{"formula": "dissociative ionization of gas-phase HfF3Cl by electron impact to give HfF2Cl⁺ + F + 2e⁻", "xc": "CCSD(T)//ωB97X-D3(BJ)", "remark": "not checked against measurements", "thermochemical threshold energy at 0 K [eV]": 14.89}
{"formula": "dipolar dissociation (DD) channel e⁻ + WF2Cl2 → Cl⁻ + [WF2Cl]⁺ + e⁻ (gas phase)", "xc": "r2SCAN-D4//ωB97X-D3(BJ)", "remark": "not checked against measurements; a ground state's spin is unsure", "thermochemical threshold energy at 0 K [eV]": 8.54}